{"compound": "2H-MoS₂ (space group P63/mmc) with C replacing 2.08% of the S atoms (7.7×10²⁰ cm⁻³)", "system": "periodically doped bulk layered solid, neutral dopants, cell held at the pristine r2SCAN+rVV10 size and shape, no spin-orbit interaction", "method": "r²SCAN on r²SCAN+rVV10 geometries", "remark": "not checked against measurements", "energy of the conduction valley at K relative to the band edge (undoped host) [eV]": 0.065, "change on doping in the energy of the conduction valley at K relative to the band edge [eV]": -0.086}